At the DFT-r2SCAN level, N3Ta2V (P-6) shows a ρ_calc of 11.75 g/cm^3, an average nearest-neighbor distance of 2.053 Å, an a-axis lattice constant of 5.114 Å, a c lattice constant of 2.839 Å and an average distance from the V site to its 6 nearest neighbors of 2.097 Å.
At the rVV10 level, C17H10FN3O2 (P-1) (at 4.5 GPa) shows a longest F bond length in the first coordination shell of 1.376 Å and a dilatation ΔV/V of -15.32 %.
At the DFT-r2SCAN level, Ag3Cu3Sn2 (R3m) (at 6 GPa) shows a dilatation ΔV/V of -4.942 %.
According to DFT-PBEsol, orthorhombic antiperovskite OSiSr3 (+2.4% biaxial strain in the (001) plane) has an electron effective mass m* of 0.15 m0.